## monoclinic Ba₂CuF₁₄MgV₂ (space group No. 15)
r2SCAN+U results
depth of the other spin channel's band edge below the valence band maximum: 1.64 eV
opposite-spin conduction band edge above the CBM: 2.05 eV